First-principles data

Compound; System; Functional; Remark; Length of the shortest hafnium–nitrogen bond [Å]; Largest bond length d(Hf–N) [Å]; Shortest Hf–O bond length to the surface [Å]; Longest adsorbate–surface Hf–O bond [Å]; Height z (z = 0 at the top heavy atom of the adsorbate-free surface) [Å]
monoclinic ZrO2(001) hydroxylated to 7.5 bridged OH groups/nm²; "Hf atom (in C6H18HfN3; bonded to 3 N, and to 3 O of the surface) of the adsorbed product of the step O-H* + Hf(NMe2)4 → O-Hf(NMe2)3* + HNMe2, coverage 0.93 per nm²"; r²SCAN+rVV10; the product may have lower forms; 2.06; 2.18; 2.14; 2.24; 1.1